Ge(100)-(2×1) with two H atoms per dimer, one at each end / PBEsol ΔSCF on r²SCAN+rVV10 geometries (remark: a 3p hole stands in for the 3d one) / interior Ge 3d5/2 XPS peak position (ca. 4 Å deep) on a vacuum-referenced binding-energy scale calibrated with one measured line 33.70 eV
Si$_{0.5}$Ge$_{0.5}$(100) slab with one Si-bound OH and one Ge-bound H per dimer, alternating between the two sides of the row, surface Ge atom (bonded to H and 2 Ge, and to C of the adsorbate; 1.4 Å below the adsorbate-free surface's top heavy atom) beside reacted acetic acid (inserted into a surface Ge-Si bond), areal coverage of 0.82 per square nanometer / PBEsol ΔSCF on r²SCAN+rVV10 geometries (remark: one random arrangement of the alloy; a 3p hole stands in for the 3d one; other products may be lower) / Ge 3d5/2 binding energy (referenced to the vacuum level of the adsorbate-free surface, calibrated to one measured line) 33.87 eV / E$_{B}$(Ge 3d5/2) − E$_{B}$(substrate Ge 3d5/2) 0.50 eV